## wurtzite AlN (P63mc), interstitial Pt
r2SCAN results
net atomic charge of Pt from Bader analysis, defect charge state +4: 0.64 e
net atomic charge of Pt from Bader analysis, defect charge state +3: 0.36 e
net atomic charge of Pt from Bader analysis, defect charge state +1: -0.35 e
net atomic charge of Pt from Bader analysis, defect charge state 0: -0.75 e
net atomic charge of Pt from Bader analysis, defect charge state -2: -2.01 e

## quartz (silicon dioxide) (P3221), Pt(Si)
r2SCAN results
net atomic charge of Pt from Bader analysis, defect charge state +2: 1.86 e
net atomic charge of Pt from Bader analysis, defect charge state 0: 1.51 e
net atomic charge of Pt from Bader analysis, defect charge state -1: 1.25 e
net atomic charge of Pt from Bader analysis, defect charge state -2: 0.85 e
net atomic charge of Pt from Bader analysis, defect charge state -4: -0.11 e

## alpha-silicon nitride (P31c), Pt(Si), 6c Wyckoff site, 4 N neighbors, mean distance 1.74 Å
r2SCAN results
net atomic charge of Pt from Bader analysis, defect charge state +2: 1.39 e
net atomic charge of Pt from Bader analysis, defect charge state +1: 1.26 e
net atomic charge of Pt from Bader analysis, defect charge state -1: 0.86 e
net atomic charge of Pt from Bader analysis, defect charge state -2: 0.54 e
net atomic charge of Pt from Bader analysis, defect charge state -3: 0.02 e
net atomic charge of Pt from Bader analysis, defect charge state -4: -0.47 e

## 2H-tungsten diselenide (P63/mmc), Pt(W)
r2SCAN+rVV10 results
remark: this charge state isn't settled
net atomic charge of Pt from Bader analysis, defect charge state 0: -0.07 e

## t-zirconium oxide, Pt(i)
r2SCAN results
net atomic charge of Pt from Bader analysis, defect charge state +5: 1.46 e
net atomic charge of Pt from Bader analysis, defect charge state +4: 1.45 e
net atomic charge of Pt from Bader analysis, defect charge state +2: 0.78 e
net atomic charge of Pt from Bader analysis, defect charge state 0: 0.03 e

## indium(III) phosphide, Pt(i)
r2SCAN+rVV10 results
net atomic charge of Pt from Bader analysis, defect charge state +2: -0.45 e
net atomic charge of Pt from Bader analysis, defect charge state +1: -0.49 e
net atomic charge of Pt from Bader analysis, defect charge state 0: -0.56 e